DFT results

The (10-10) surface of KRhSe2 (space group P-3m1) (16.5 Å thin film) was studied in HISS+SOC, where its ionization energy equals 3.95 eV.

Within DFT (PBEsol), the (010) surface of Ba3NF3 (space group P21/m) (8.0 Å thin film) is found to have an ionization energy of 2.15 eV.

The (110) surface of La2YCu3O6 (space group C2/m) (3.6 Å thin film) was studied in DFT (PBEsol), where its ionization energy equals 4.05 eV.

The (100) surface of perovskite strontium hafnium sulfide (14.1 Å thin film) was studied in vdW-DF3-opt1, where its ionization energy equals 6.22 eV.

Within hybrid DFT (HSE06), the (010) surface of InAlBP3 (space group Imm2) (9.2 Å thin film) is found to have an ionization energy of 5.04 eV.

Substitutional Al on the Pt site (next to 6 S) in a sheet of Pt3SeS5 (on 1 of 9 sublattice sites) was studied in HISS (remark: doubtful), where its ionization energy equals 7.00 eV.

A 2D form of PbZnSeTe (space group P3m1) (3 monolayers) was studied in HSE06+D3 (remark: doubtful), where its ionization energy equals 5.44 eV.

Within HLE16, the (010) surface of silicon (Si) (space group P21/m) (7.7-Å-thick slab passivated with hydrogen) is found to have an ionization energy of 6.43 eV.